DFT results

crystal  symmetry  system  functional  remark  result
PtBiSb  R3, No. 146  under biaxial strain of -1% in the (0001) plane  PET-MAD-S 1.6 (machine-learned potential)  -  E_strain 2.492 meV/atom; average in-plane stress (σxx + σyy)/2 (tensile > 0) -1.656 GPa
ordered Sc0.6In0.4N  R-3m, No. 166  under biaxial strain of +1.6% in the (0001) plane  CHGNet 0.3.0 (machine-learned potential)  -  E_strain 4.665 meV/atom; average in-plane stress (σxx + σyy)/2 (tensile > 0) 3.692 GPa
VHf2NbC4  Pmmm  -1% biaxial strain in the (001) plane  MACE-MPA-0 (machine-learned potential)  -  E_strain 4.175 meV/atom; average in-plane stress (σxx + σyy)/2 (tensile > 0) -5.926 GPa
TaP  I4_1md, No. 109  -2.4% strain along [100], no Poisson relaxation  PET-OMAD-S (machine-learned potential)  -  E_strain 9.604 meV/atom; uniaxial stress (tension positive) -8.601 GPa
W3AlC2  P6_3/mmc, No. 194  under biaxial strain of +1.5% in the (0001) plane  DFT (LDA)  doubtful  E_strain 7.079 meV/atom
ordered Ga0.2Al0.8As  R3m, No. 160  +2.4% axial strain in the [0001] direction  GFN1-xTB (tight binding)  -  E_strain 3.776 meV/atom; uniaxial stress (tension positive) 2.284 GPa
Pb3S2Te  I4/mmm  -0.5% uniaxial strain along [001]  r²SCAN+rVV10  -  E_strain 0.303 meV/atom; uniaxial stress (tension positive) -0.677 GPa
TiSe2  -  sheet, -1.5% biaxial strain in its plane  PET-MAD-S 1.6 (machine-learned potential)  -  E_strain 4.262 meV/atom; avg. in-plane σ2D (tension > 0) -1.270 N/m